Computed values

RuPdP (F-43m), (110) slab, 9.8 Å film; WC (remark: doubtful: it includes the strain energy of another functional's geometry); surface formation energy: 1.79 J/m²